Calculated properties

ordered In0.5Ga0.5Sb (11-20) (space group P3m1), 8.9 Å film / r2SCAN+rVV10 / electron affinity (EA) 3.9 eV
PdAg2, (001) film, about 9 Å thick ({110} on the underlying cubic axes), with Cu for the outermost Ag / DFT-PBE / work function 4.7 eV